{"formula": "initially clean Ir(111) after adsorption of 5.2 Br atoms per nm²", "case": "0.76 nm² surface cell", "xc": "r2SCAN+rVV10", "remark": "from a provisional projection", "pre-modification mean ICOHP of the Ir-Ir back bonds that survive, at surface Ir that becomes bonded to 1 added Br [eV]": -1.53, "final-state average ICOHP of the unbroken back bonds to Ir of surface Ir atoms having 1 added Br neighbours [eV]": -1.48}